[Ziman's formula (on r2SCAN's electron-phonon coupling, with PBEsol's spin-orbit correction)] Zr5CuSb3 (P63/mcm): r2SCAN phonon-limited temperature coefficient of resistivity α at 300 K with any correction for spin-orbit coupling = 0.358 % per K
[r2SCANh] Ba3Zr2O7 (I4/mmm): total (electronic + ionic) dielectric constant = 35.4
[strained cells' levels (r2SCAN, without spin-orbit coupling)] ordered Cd0.2Zn0.8Se (I-4), temperature: 900, bands: hse06, carriers: electrons, doping: 19: deformation potential constant E_1 for electrons = 5.9 eV
[hybrid DFT (HSE06)] Ca4BiBr5 (C2/m): total magnetic moment per atom = 0.00 μB per atom